DFT results

Within r2SCAN meta-GGA, SnGa3In3 (P6_3/m, no. 176) is found to have an ωp of 7.99 eV, a √⟨v_F²⟩ of 11.5 ×10⁵ m/s, a bulk resistivity × electron mean free path of 9.40 ×10⁻¹⁶ Ω m², a minimum plasma frequency of 7.52 eV, a largest principal plasma frequency of 8.85 eV and a ρ0λ along the best axis of 7.88 ×10⁻¹⁶ Ω m².